First-principles data

Crystal; Symmetry; Case; Theory; Work function Φ [eV]
HfTaSe2Te2; P2/m; sheet, 3 layers; r²SCAN+rVV10+SOC; 4.67